Simulation summary

Calculations on Re2Co4TlGa (R-3m) with WC (remark: not the ground state) yield a net magnetic moment of 0.42 μB/atom.
Calculations on rhombohedral CoV2RuO6 (R3, No. 146) with r2SCAN (remark: doubtful) yield a net magnetic moment of 0.50 μB/atom.
Calculations on K2SrNiN6O12 (Fm-3) with BLYP yield a net magnetic moment of 0.09 μB/atom.
Calculations on trigonal Co5Ag6Ir (P3m1, No. 156) with BLYP yield a net magnetic moment of 0.72 μB/atom.
Calculations on AlBiFe2O6 (R3) (on the lattice of ScBiFe2O6) with PBE yield a net magnetic moment of 0.00 μB/atom.
Calculations on orthorhombic FeSbO4 (F222, No. 22) (ε_biax = +2.4% in the (100) plane) with HSE06 yield a net magnetic moment of 0.00 μB/atom.
With r2SCAN, we obtain for KFeNiF5 (Imma) a net magnetic moment of 0.36 μB/atom.
With PBE+U, we obtain for orthorhombic Sr2LaFe4O8 (Cmmm, No. 65) a net magnetic moment of 0.07 μB/atom.
With PBE, we obtain for trigonal CoAu2InBi (P3m1, No. 156) (at the lattice parameters of CoAu2InSb) a net magnetic moment of 0.34 μB/atom.
With PBE+U, we obtain for YMnTeO6 (C2/c) a net magnetic moment of 0.44 μB/atom.
Calculations on tetragonal Nb9Fe2Ni2Si (I4/mcm, No. 140) with PBE yield a net magnetic moment of 0.16 μB/atom.
Calculations on NiGa2O4 (R3m) with PBE yield a net magnetic moment of 0.00 μB/atom.
Calculations on tetragonal Sr2CoMnO5 (P4/mmm, No. 123) (ε = +2.4% along [001], all other strain components zero) with PBE yield a net magnetic moment of 0.63 μB/atom.
With AM05, we obtain for orthorhombic TaCoIr (Imma, No. 74) a net magnetic moment of 0.24 μB/atom.
With PBE, we obtain for tetragonal Fe3Ni2 (P4/mmm, No. 123) (ε_biax = +1.2% in the (001) plane) a net magnetic moment of 1.82 μB/atom. Experimentally, unstrained Fe0.6Ni0.4 (alloy, Fm-3m) has a saturation moment per atom of 1.82 μB.
With PBE+U, we obtain for orthorhombic CdCoO2 (Pmc21, No. 26) (alternating spin-up and spin-down (100) planes) a net magnetic moment of 0.00 μB/atom.